Simulation summary

NbSSe3W (P3m1, #156) | rev-vdW-DF2 | mean atomic volume: 20.7 Å^3/atom